a-SiO_x with x = 1.5 (simulation cell: Si44O66), reaction Si-O + HCl → Si-Cl + H-O of one molecule with one Si-O bond, at one 1.66 Å bond picked for a low transition state, with the attacked Si bonded to 3 O and 1 Si, and the leaving O to 2 Si at an angle of 121° to the bond; rev-vdW-DF2 on r²SCAN+rVV10 geometries (remark: the same calculation in r2SCAN+rVV10 missed its lab check on reaction energies; the glass is a bond-switching model); reaction energy (from the free gas and the empty glass, negative if favourable): 0.38 eV
amorphous SiO2 with an areal OH density of 4.1 groups/nm², reaction O-H* + O-AlBr2* → (O)2AlBr* + HBr (later ligand exchange; following O-H* + AlBr3 → O-AlBr2* + HBr; the grafted Al is bonded to one O and one OH of the surface), 1.45 nm² cell; RPBE//r²SCAN+rVV10 (remark: not checked against measurements; one patch of a glass that a learned potential made); reaction energy (to the separated products, at the best site found): 1.25 eV
the reaction Cu(Cp)* + H* → Cu* + CpH* on Al/Cu-terminated θ-CuAl2(101); rev-vdW-DF2 (remark: this method puts whole depositions too far uphill); reaction energy (each species adsorbed separately): 0.46 eV
the reaction Co(tmeda)Cl* → Co(tmeda)* + Cl* on Co/Si-terminated CoSi2(110), tmeda: tetramethylethylenediamine; rev-vdW-DF2 (remark: this method puts whole depositions too far uphill); reaction energy (each species adsorbed separately): -0.63 eV